{"formula": "amorphous InGaZnO4 generated with a cooling rate of 3 K/ps", "case": "O atom (bonded to 2 Ga and 1 Zn; 3.47 Å from the defect) at an O vacancy (charge +2; the missing O was bonded to 1 Ga and 2 Zn; nearest metals Ga at 2.0 Å, Zn at 2.1 Å, Zn at 2.7 Å, Ga at 3.1 Å and Ga at 3.1 Å)", "xc": "HSE06 on r²SCAN geometries", "remark": "such values missed their lab check; a learned potential made the glass; the structure isn't a minimum in HSE06; includes a lasting rearrangement of the glass", "oxygen-17 quadrupolar coupling C_Q [MHz]": 4.99}